First-principles data

Calculations on a vacuum-separated ZrO2 (011) slab containing 4 cation planes and constructed from the non-centrosymmetric orthorhombic structure (space group Pca2_1) (polar axis [001], no adsorbates, faces labeled by the initial (as-cut) polarization direction) with r2SCAN+rVV10 (remark: not checked against measurements; the film left that phase as it relaxed, and what it became depends on the search; the k-mesh can miss a band edge) yield an ionization potential of the positively poled surface of 6.32 eV, an ionisation potential at the negatively polarised face of 6.31 eV, a P+ surface electron affinity of 2.22 eV, a depth of the conduction band minimum below the vacuum level of the negative polar face of 2.21 eV and a calculated electronic band gap (counting any surface states) of 4.10 eV.
Calculations on an unsupported (001) nanosheet comprising 6 cationic layers of m-Hf0.5Zr0.5O2 (P21/c) (alternately stacked Hf and Zr planes, 2 F replacing one O at a coverage of 1 substitution(s) per 27 Å² cell on each face) with one-shot HSE06 on r2SCAN+rVV10 orbitals and geometries (remark: not checked against measurements; the k-mesh can miss a band edge) yield a depth of the valence band maximum below the higher of the two surface vacuum levels of 8.32 eV, an E_vac − E_VBM at the surface with the lower E_vac of 8.25 eV, an electron affinity of the surface with the higher vacuum level of 2.89 eV, a χ (surface with lower E_vac) of 2.82 eV and a calculated electronic band gap (counting any surface states) of 5.43 eV.
With one-shot HSE06 on r2SCAN+rVV10 orbitals and geometries, we obtain for a free-standing (101) film of 5 cation layers cut from tetragonal (P42/nmc) HfO2 (indexed on a 3.6 × 3.6 × 5.2 Å cell, with 1 H2O taken up on each face per 45 Å² cell) (remark: this method missed its lab check; sensitive to the arrangement of H; the k-mesh can miss a band edge) an ionisation potential from the bulk valence band maximum averaged over the two faces of 7.94 eV.